Calculated properties

Within harmonic transition-state theory on r²SCAN+rVV10//rev-vdW-DF2, the reaction Mo((CH3)3CN)N* → MoN* + (CH3)3CN* on Mo/N-terminated β-Mo2N(001) (remark: the same calculation in rev-vdW-DF2 missed its lab check on barriers) is found to have a log10 of the reverse rate coefficient in s⁻¹ per surface site at 300 °C, for unit coverages of the reacting species of 9.6.